Relaxed structures from a DFT study of B on Mg's site next to Na on Mg's site in MgO (Fm-3m)

They can include metastable forms and reference structures, such as a clean host or a free molecule. Learned potentials proposed many of the starting structures, and made any amorphous part.

A periodic cell (BMg78NaO80, charge -1, net moment 1 μB), relaxed in DD-r2SCAN (33.3% exact exchange):
160
Lattice="4.1658 8.3316 -8.3316 8.3316 8.3316 4.1658 8.3316 -8.3316 4.1658" pbc="T T T"
O 6.209 6.253 -6.282
Mg 6.227 8.332 -6.262
Mg 4.079 6.274 -6.248
O 8.339 8.323 -6.24
Mg 8.337 10.414 -6.237
O 12.233 14.587 -4.274
O 8.367 2.052 -4.176
Mg 10.45 2.124 -4.177
Mg 4.154 4.174 -4.168
O 6.253 4.162 -4.172
Mg 8.327 4.163 -4.174
O 10.398 4.184 -4.17
O 8.317 6.244 -4.173
Mg 6.231 6.251 -4.174
Mg 10.407 6.25 -4.17
O 12.493 6.252 -4.166
O 6.25 8.326 -4.157
Mg 8.318 8.329 -4.17
O 10.413 8.313 -4.163
O 8.309 10.388 -4.168
Mg 10.403 10.359 -4.158
O 10.406 12.291 -4.167
Mg 12.405 12.497 -4.175
O 2.088 4.152 -4.135
O 4.183 6.238 -4.122
Mg 10.44 -0.087 -2.084
O 8.35 -0.007 -2.1
O 10.417 2.046 -2.119
O 2.095 2.09 -2.077
Mg 4.174 2.088 -2.078
O 6.262 2.088 -2.082
Mg 8.346 2.057 -2.098
Mg 12.496 2.062 -2.096
O 14.581 2.084 -2.088
O 4.182 4.168 -2.065
Mg 6.253 4.163 -2.084
O 8.334 4.156 -2.09
Mg 10.416 4.161 -2.087
O 12.485 4.174 -2.074
Mg 14.58 4.169 -2.069
O 6.258 6.246 -2.079
Mg 8.332 6.245 -2.095
O 10.408 6.246 -2.087
Mg 12.492 6.249 -2.086
O 14.553 6.252 -2.098
O 8.332 8.327 -2.088
Mg 10.418 8.332 -2.081
O 12.497 8.33 -2.086
Mg 14.575 8.331 -2.079
Mg 8.342 10.433 -2.1
O 10.416 10.391 -2.067
Mg 12.483 10.424 -2.088
O 14.579 10.424 -2.086
Mg 16.658 10.412 -2.079
O 12.49 12.516 -2.097
Mg 14.554 12.511 -2.097
Mg 10.41 12.562 -2.147
O 12.492 -0.004 -1.981
Mg 16.658 6.256 -1.999
B 19.121 6.625 -0.389
O 18.752 8.069 -0.109
Mg 6.261 -2.086 -0.011
O 8.315 -2.082 0.026
O 2.205 -0.002 -0.005
Mg 4.194 0.011 0
O 6.259 0 -0.007
Mg 8.342 -0.016 -0.006
O 10.405 0.013 0.043
Mg 12.491 -0.005 0.02
Na 0.061 0.062 -0.008
Mg 2.084 2.081 0.005
O 4.188 2.101 0.006
Mg 6.259 2.086 0.007
O 8.337 2.08 -0.007
Mg 10.416 2.065 -0.003
O 12.487 2.087 0.011
Mg 14.58 2.087 -0.002
O 14.549 4.145 -0.001
Mg 4.181 4.173 0.025
O 6.262 4.196 0.033
Mg 8.331 4.156 0
O 10.407 4.161 -0.005
Mg 12.489 4.153 0.001
Mg 16.722 4.226 0.004
O 8.331 6.242 -0.017
O 12.478 6.248 0.003
Mg 14.524 6.238 0.008
O 16.456 6.241 -0.002
Mg 6.263 6.258 -0.027
Mg 10.422 6.252 -0.011
Mg 16.663 8.241 -0.012
O 10.431 8.33 -0.012
Mg 12.495 8.346 -0.001
Mg 8.35 8.356 -0.034
O 14.558 8.353 -0.007
Mg 10.416 10.43 -0.009
O 12.502 10.428 -0.001
Mg 14.584 10.409 -0.004
Mg 10.41 -2.091 0.054
Mg 16.727 6.244 2.017
Mg 8.386 6.285 2.024
O 8.352 8.355 1.95
Mg 6.254 -4.155 2.075
O 8.333 -4.151 2.078
Mg 10.422 -4.169 2.096
Mg 4.162 -2.078 2.077
O 6.242 -2.083 2.085
Mg 8.329 -2.082 2.086
O 10.425 -2.082 2.114
Mg 12.507 -2.086 2.097
Mg 6.251 -0.007 2.078
O 8.332 -0.005 2.091
Mg 10.413 0.005 2.096
O 12.5 0.001 2.1
Mg 14.582 0.008 2.075
O 6.255 2.054 2.066
Mg 8.328 2.075 2.086
O 10.412 2.09 2.093
Mg 12.495 2.089 2.085
O 14.576 2.086 2.085
O 4.186 4.184 2.092
O 8.33 4.172 2.073
Mg 10.403 4.164 2.09
O 12.483 4.169 2.089
Mg 14.588 4.178 2.07
O 16.662 4.17 2.08
O 14.555 6.249 2.099
O 10.412 6.254 2.09
Mg 12.5 6.255 2.089
O 12.51 8.339 2.072
Mg 14.59 8.32 2.073
Mg 10.414 8.353 2.089
Mg 6.257 4.157 2.166
O 18.743 6.246 2.278
O 6.338 6.339 2.252
Mg 14.588 2.102 4.149
O 16.661 2.103 4.148
O 8.327 -6.126 4.16
O 10.436 -4.151 4.176
Mg 8.342 -4.141 4.168
Mg 10.427 -2.082 4.183
O 12.537 -2.076 4.206
Mg 8.337 -0.005 4.168
O 10.422 -0.001 4.171
Mg 12.496 0.002 4.173
O 14.577 0.001 4.151
O 8.348 2.057 4.165
Mg 10.402 2.093 4.17
O 12.493 2.093 4.17
O 10.377 4.205 4.161
Mg 12.495 4.172 4.165
O 14.577 4.164 4.166
Mg 16.679 4.18 4.156
O 12.509 6.24 4.169
Mg 10.451 6.286 4.159
O 12.505 0.003 6.24
Mg 14.617 0.059 6.189
O 12.488 4.168 6.245
O 14.583 2.088 6.253
Mg 16.682 2.087 6.252

A periodic cell (BMg78NaO80, charge +1, net moment 1 μB), relaxed in r2SCAN:
160
Lattice="4.2038 8.4076 -8.4076 8.4076 8.4076 4.2038 8.4076 -8.4076 4.2038" pbc="T T T"
O 8.403 4.205 -6.286
Mg 4.201 6.301 -6.298
O 6.307 6.297 -6.298
Mg 6.292 8.403 -6.298
O 8.412 8.405 -6.301
Mg 8.395 10.518 -6.307
O 10.783 4.251 -4.292
O 12.443 5.975 -4.285
O 12.608 1.955 -4.2
O 8.446 2.138 -4.212
Mg 10.574 2.05 -4.209
Mg 4.19 4.205 -4.194
O 6.287 4.201 -4.198
Mg 8.312 4.2 -4.206
O 4.204 6.296 -4.201
Mg 6.284 6.312 -4.197
O 8.41 6.286 -4.21
Mg 10.403 6.418 -4.186
O 6.308 8.399 -4.195
Mg 8.381 8.433 -4.203
O 10.531 8.414 -4.209
O 8.411 10.504 -4.205
Mg 10.499 10.529 -4.206
O 12.596 10.545 -4.2
O 10.505 12.61 -4.204
Mg 12.607 12.618 -4.202
O 12.612 14.697 -4.196
Mg 12.612 16.763 -4.192
Mg 6.305 0.01 -2.107
O 8.41 0.008 -2.107
Mg 10.521 -0.001 -2.106
O 12.608 -0.022 -2.087
O 2.074 2.111 -2.098
Mg 4.193 2.103 -2.095
O 6.313 2.112 -2.104
Mg 8.43 2.11 -2.117
O 10.52 2.124 -2.128
Mg 12.621 2.134 -2.145
O 14.715 2.081 -2.088
O 4.206 4.202 -2.089
Mg 6.31 4.208 -2.099
O 8.457 4.207 -2.148
Mg 10.579 4.204 -2.068
Mg 14.683 4.199 -2.103
Mg 12.629 6.238 -2.063
O 6.325 6.298 -2.112
Mg 8.409 6.303 -2.091
O 10.517 6.298 -2.125
Mg 6.302 8.399 -2.095
O 8.418 8.407 -2.103
Mg 10.517 8.413 -2.088
O 12.605 8.367 -2.142
Mg 14.706 8.377 -2.12
O 16.811 8.405 -2.102
Mg 8.406 10.501 -2.111
O 10.506 10.507 -2.095
Mg 12.608 10.519 -2.091
O 14.705 10.518 -2.087
Mg 16.801 10.486 -2.101
Mg 10.511 12.609 -2.112
O 12.598 12.61 -2.089
Mg 14.691 12.61 -2.102
O 12.625 4.197 -1.99
O 14.694 6.289 -2.004
O 10.464 -4.214 0.031
Mg 6.295 -2.09 -0.018
O 8.388 -2.122 -0.009
Mg 10.521 -2.102 -0.018
O 2.117 -0.029 0.004
Mg 4.194 -0.006 0.001
O 6.308 0.009 0
Mg 8.419 0.025 -0.026
O 10.499 0.007 -0.008
Mg 12.606 0.001 -0.001
Mg 2.036 2.053 0.015
O 4.204 2.111 0
Mg 6.328 2.109 -0.005
O 8.42 2.105 -0.009
Mg 10.528 2.1 0
O 12.611 2.088 0.016
Mg 14.702 2.099 0.001
Mg 4.288 4.239 0.017
O 6.345 4.193 -0.009
Mg 8.428 4.203 -0.005
O 10.513 4.205 0.008
Mg 12.628 4.189 0.038
O 14.724 4.188 0.027
Mg 16.806 4.207 -0.008
Mg 6.334 6.313 0.003
O 8.423 6.3 -0.008
Mg 10.514 6.305 0.01
O 12.6 6.313 0.028
Mg 14.715 6.3 0.017
O 16.818 6.305 0.006
Mg 18.908 6.297 -0.004
Mg 8.412 8.407 0.008
O 10.51 8.409 0
Mg 12.613 8.401 0.002
O 14.712 8.423 0.006
Mg 16.815 8.402 -0.006
O 18.905 8.385 -0.003
Mg 10.498 10.51 0.017
O 12.598 10.507 0.004
Mg 14.701 10.501 0
Mg 6.193 -4.233 1.992
O 10.477 -2.118 2.001
Mg 8.441 -2.004 2.004
Mg 4.183 -2.091 2.09
O 6.305 -2.112 2.1
Mg 12.597 -2.098 2.123
Mg 6.295 0.021 2.091
O 8.401 0.001 2.122
Mg 10.524 -0.005 2.12
O 12.608 -0.008 2.11
O 6.309 2.104 2.096
Mg 8.418 2.124 2.094
O 10.508 2.111 2.099
Mg 12.611 2.089 2.11
O 14.72 2.094 2.112
O 4.213 4.2 2.101
Mg 6.319 4.21 2.106
O 8.414 4.205 2.1
Mg 10.51 4.203 2.103
O 12.616 4.201 2.116
Mg 14.71 4.196 2.09
O 16.817 4.199 2.085
O 6.318 6.296 2.108
Mg 8.411 6.297 2.103
O 10.512 6.3 2.108
Mg 12.608 6.308 2.106
O 14.713 6.309 2.108
Mg 16.815 6.316 2.081
O 18.91 6.297 2.106
O 8.408 8.381 2.093
Mg 10.507 8.397 2.106
O 12.609 8.416 2.111
Mg 10.54 -4.192 2.151
O 8.322 -4.14 2.44
B 7.829 -3.68 3.677
Mg 16.815 4.201 4.093
O 10.634 -4.363 4.22
Na 10.487 -2.14 4.206
O 12.723 -2.106 4.204
Mg 12.59 -0.027 4.208
O 14.73 0.007 4.207
Mg 8.429 0.119 4.205
O 10.477 0.091 4.202
Mg 10.517 2.12 4.208
O 12.622 2.112 4.214
Mg 14.714 2.078 4.2
O 16.809 2.14 4.246
O 10.51 4.206 4.212
Mg 12.59 4.199 4.183
O 14.737 4.204 4.205
Mg 10.508 6.299 4.206
O 12.618 6.296 4.208
Mg 12.591 -2.109 6.292
Mg 14.709 -0.024 6.302
O 14.717 2.119 6.31
Mg 16.809 2.048 6.377

A periodic cell (BMg78NaO80), relaxed in r2SCAN:
160
Lattice="4.2038 8.4076 -8.4076 8.4076 8.4076 4.2038 8.4076 -8.4076 4.2038" pbc="T T T"
Mg 6.253 8.419 -6.355
O 6.282 6.313 -6.323
Mg 4.18 6.387 -6.266
O 8.426 8.406 -6.295
O 8.412 12.613 -6.301
O 8.449 2.056 -4.216
Mg 10.597 2.131 -4.209
O 2.099 4.188 -4.188
Mg 4.195 4.212 -4.201
O 6.309 4.197 -4.213
Mg 8.413 4.2 -4.212
O 10.497 4.222 -4.21
Mg 12.626 4.24 -4.191
O 4.214 6.293 -4.166
Mg 6.3 6.316 -4.208
O 8.4 6.302 -4.21
Mg 10.504 6.309 -4.209
O 12.608 6.316 -4.202
O 6.316 8.407 -4.185
Mg 8.393 8.408 -4.22
O 10.508 8.401 -4.2
Mg 12.608 8.398 -4.202
O 8.397 10.502 -4.203
Mg 10.492 10.477 -4.205
O 12.621 10.475 -4.196
O 10.527 12.489 -4.204
Mg 12.579 12.501 -4.199
Mg 12.621 2.052 -2.152
O 8.454 -0.005 -2.148
Mg 10.591 -0.023 -2.065
O 2.083 2.082 -2.095
Mg 4.204 2.103 -2.09
O 6.323 2.095 -2.116
Mg 8.433 2.085 -2.121
O 10.518 2.082 -2.122
O 14.716 2.107 -2.099
O 4.207 4.195 -2.1
Mg 6.307 4.194 -2.111
O 8.415 4.195 -2.114
Mg 10.523 4.199 -2.108
O 12.605 4.222 -2.085
Mg 14.704 4.197 -2.104
O 6.313 6.302 -2.101
Mg 8.41 6.296 -2.124
O 10.504 6.311 -2.099
Mg 12.607 6.304 -2.098
O 14.699 6.312 -2.109
Mg 16.814 6.288 -2.092
Mg 6.304 8.413 -2.116
O 8.41 8.407 -2.115
Mg 10.509 8.405 -2.107
O 12.597 8.406 -2.089
Mg 14.691 8.402 -2.104
O 16.818 8.407 -2.083
Mg 8.409 10.518 -2.113
O 10.505 10.494 -2.08
Mg 12.598 10.502 -2.09
O 14.707 10.515 -2.101
Mg 16.812 10.522 -2.095
Mg 10.51 12.627 -2.104
O 12.604 12.649 -2.138
Mg 14.697 12.635 -2.111
O 12.618 0.008 -1.955
Mg 8.408 8.409 -0.092
O 19.295 8.416 -0.084
Mg 6.313 -2.103 -0.002
O 8.4 -2.098 0.005
Mg 10.509 -2.103 0.028
O 2.247 0.017 0.001
Mg 4.239 0.017 0.014
O 6.327 0.001 -0.012
Mg 8.422 -0.006 -0.005
O 10.501 0.012 0.038
Mg 12.621 0.013 0.037
Mg 2.058 2.059 0.011
O 4.229 2.118 -0.003
Mg 6.314 2.103 -0.005
O 8.418 2.098 -0.008
Mg 10.524 2.097 0.001
O 12.607 2.118 0.026
Mg 14.705 2.098 -0.008
Mg 4.2 4.194 0.002
O 6.322 4.195 -0.012
Mg 8.409 4.178 -0.028
O 10.496 4.204 0.004
Mg 12.608 4.191 -0.004
O 14.702 4.195 0.005
Mg 16.815 4.203 0
Na 18.841 6.227 0.019
Mg 6.294 6.288 -0.03
O 8.417 6.323 -0.014
Mg 10.518 6.306 -0.002
O 12.598 6.309 0.009
Mg 14.682 6.29 0
O 16.696 6.322 -0.005
O 10.469 8.403 0.046
Mg 12.598 8.411 0.013
O 14.681 8.422 -0.006
Mg 16.708 8.377 -0.002
Mg 10.499 10.507 0.02
O 12.602 10.516 0
Mg 14.702 10.515 -0.003
Mg 8.404 6.213 2.002
O 6.321 6.319 1.991
Mg 6.306 -4.189 2.101
O 8.405 -4.182 2.092
Mg 10.51 -4.206 2.118
Mg 4.199 -2.087 2.099
O 6.303 -2.099 2.101
Mg 8.406 -2.097 2.101
O 10.509 -2.099 2.112
Mg 12.61 -2.109 2.106
Mg 6.309 -0.002 2.1
O 8.407 -0.002 2.107
Mg 10.505 0.002 2.108
O 12.615 0.006 2.119
Mg 4.198 2.094 2.096
O 6.315 2.089 2.09
Mg 8.405 2.081 2.095
O 10.504 2.111 2.118
Mg 12.612 2.113 2.107
O 14.718 2.107 2.113
Mg 6.292 4.199 2.111
O 8.404 4.205 2.124
Mg 10.515 4.204 2.111
O 12.603 4.211 2.115
Mg 14.715 4.209 2.1
O 16.819 4.2 2.108
O 10.487 6.311 2.102
Mg 12.617 6.307 2.109
O 14.708 6.308 2.11
Mg 16.835 6.307 2.094
O 12.629 8.409 2.092
Mg 14.711 8.404 2.102
O 18.927 6.313 2.21
Mg 10.547 8.409 2.18
O 8.339 8.34 2.385
B 7.905 7.906 3.677
O 8.415 6.685 4.121
O 8.423 -6.158 4.203
O 10.528 -4.186 4.205
Mg 10.513 -2.105 4.207
O 12.61 -2.094 4.198
O 10.511 0.001 4.213
Mg 12.593 -0.002 4.187
O 14.733 0.012 4.193
Mg 10.508 2.098 4.21
O 12.605 2.106 4.214
Mg 14.718 2.119 4.201
O 16.81 2.064 4.246
O 10.459 4.245 4.203
Mg 12.606 4.218 4.208
O 14.717 4.199 4.207
Mg 16.821 4.209 4.212
O 12.626 6.298 4.205
Mg 10.534 6.394 4.203
Mg 14.623 -0.001 6.207
O 14.717 2.085 6.302
O 12.604 4.204 6.302
Mg 16.815 2.146 6.38

A periodic cell (BMg78NaO80, charge -1, net moment 1 μB), relaxed in r2SCAN:
160
Lattice="4.2038 8.4076 -8.4076 8.4076 8.4076 4.2038 8.4076 -8.4076 4.2038" pbc="T T T"
Mg 4.116 6.332 -6.305
O 6.266 6.31 -6.34
Mg 6.284 8.408 -6.319
O 8.416 8.399 -6.297
Mg 8.414 10.509 -6.294
O 12.337 14.717 -4.31
O 8.444 2.07 -4.214
Mg 10.545 2.15 -4.215
O 2.107 4.19 -4.173
Mg 4.191 4.212 -4.206
O 6.31 4.2 -4.21
Mg 8.403 4.202 -4.213
O 10.493 4.223 -4.208
O 4.221 6.294 -4.159
Mg 6.288 6.308 -4.212
O 8.393 6.302 -4.212
Mg 10.503 6.308 -4.208
O 12.607 6.309 -4.204
O 6.307 8.402 -4.195
Mg 8.394 8.406 -4.208
O 10.508 8.39 -4.201
O 8.385 10.483 -4.206
Mg 10.498 10.454 -4.196
O 10.5 12.404 -4.204
Mg 12.517 12.611 -4.213
Mg 10.505 12.676 -2.167
Mg 10.535 -0.088 -2.102
O 8.426 -0.008 -2.12
O 2.114 2.109 -2.096
Mg 4.212 2.107 -2.097
O 6.32 2.107 -2.101
Mg 8.422 2.076 -2.118
O 10.512 2.065 -2.139
Mg 12.609 2.08 -2.115
O 14.714 2.103 -2.107
O 4.22 4.206 -2.084
Mg 6.31 4.2 -2.103
O 8.41 4.194 -2.109
Mg 10.511 4.2 -2.106
O 12.599 4.212 -2.093
Mg 14.713 4.207 -2.088
O 6.315 6.303 -2.099
Mg 8.409 6.302 -2.114
O 10.503 6.304 -2.106
Mg 12.606 6.306 -2.105
O 14.686 6.309 -2.117
O 8.408 8.403 -2.106
Mg 10.514 8.409 -2.1
O 12.611 8.406 -2.105
Mg 14.708 8.407 -2.098
Mg 8.418 10.528 -2.119
O 10.511 10.486 -2.085
Mg 12.597 10.519 -2.107
O 14.712 10.519 -2.105
Mg 16.81 10.507 -2.098
O 12.603 12.63 -2.117
Mg 14.687 12.626 -2.116
O 12.605 -0.005 -1.998
Mg 16.811 6.313 -2.017
B 19.293 6.683 -0.39
O 18.919 8.135 -0.107
Mg 6.319 -2.105 -0.012
O 8.391 -2.1 0.026
O 2.226 -0.002 -0.005
Mg 4.233 0.012 0
O 6.316 0 -0.008
Mg 8.418 -0.016 -0.006
O 10.5 0.014 0.044
Mg 12.605 -0.004 0.02
Na 0.06 0.062 -0.008
Mg 2.103 2.1 0.005
O 4.226 2.12 0.006
Mg 6.316 2.105 0.007
O 8.413 2.099 -0.008
Mg 10.511 2.084 -0.003
O 12.601 2.106 0.011
Mg 14.714 2.107 -0.003
Mg 4.22 4.212 0.025
O 6.319 4.234 0.033
Mg 8.406 4.194 0.001
O 10.502 4.198 -0.005
Mg 12.603 4.191 0.001
O 14.682 4.183 -0.001
Mg 16.875 4.265 0.004
Mg 6.32 6.315 -0.03
O 8.407 6.298 -0.017
Mg 10.517 6.309 -0.012
O 12.592 6.305 0.003
Mg 14.658 6.294 0.007
O 16.607 6.298 -0.001
Mg 16.814 8.316 -0.012
Mg 8.427 8.432 -0.034
O 10.527 8.406 -0.012
Mg 12.609 8.422 -0.001
O 14.691 8.429 -0.007
Mg 10.511 10.526 -0.009
O 12.616 10.523 -0.001
Mg 14.716 10.504 -0.005
Mg 10.505 -2.11 0.055
Mg 8.463 6.342 2.042
Mg 16.879 6.301 2.035
O 8.428 8.431 1.968
Mg 6.312 -4.192 2.093
O 8.409 -4.189 2.097
Mg 10.517 -4.207 2.115
Mg 4.201 -2.097 2.097
O 6.299 -2.102 2.104
Mg 8.405 -2.101 2.105
O 10.52 -2.101 2.133
Mg 12.621 -2.105 2.115
Mg 6.309 -0.007 2.097
O 8.408 -0.005 2.11
Mg 10.509 0.005 2.115
O 12.614 0.001 2.119
Mg 14.715 0.009 2.094
O 6.313 2.073 2.084
Mg 8.405 2.094 2.105
O 10.507 2.109 2.113
Mg 12.609 2.108 2.104
O 14.709 2.105 2.104
O 4.224 4.222 2.111
O 8.406 4.21 2.092
Mg 10.498 4.202 2.109
O 12.597 4.207 2.108
Mg 14.721 4.216 2.089
O 16.815 4.209 2.098
O 10.507 6.311 2.109
Mg 12.615 6.312 2.107
O 14.688 6.306 2.118
Mg 10.509 8.429 2.108
O 12.624 8.415 2.091
Mg 14.724 8.396 2.091
Mg 6.314 4.195 2.186
O 18.914 6.302 2.298
O 6.393 6.394 2.274
O 8.403 -6.181 4.198
Mg 8.419 -4.178 4.206
O 10.531 -4.189 4.214
Mg 10.522 -2.101 4.221
O 12.651 -2.095 4.244
Mg 8.414 -0.005 4.206
O 10.517 -0.001 4.209
Mg 12.61 0.002 4.212
O 14.71 0.001 4.189
O 8.425 2.076 4.203
Mg 10.497 2.112 4.208
O 12.607 2.112 4.209
Mg 14.722 2.122 4.187
O 16.813 2.123 4.186
O 10.472 4.244 4.199
Mg 12.61 4.21 4.203
O 14.711 4.202 4.204
Mg 16.831 4.218 4.194
Mg 10.553 6.344 4.197
O 12.624 6.296 4.208
Mg 14.75 0.06 6.246
O 12.619 0.003 6.297
O 14.717 2.107 6.31
Mg 16.834 2.106 6.309
O 12.602 4.206 6.302
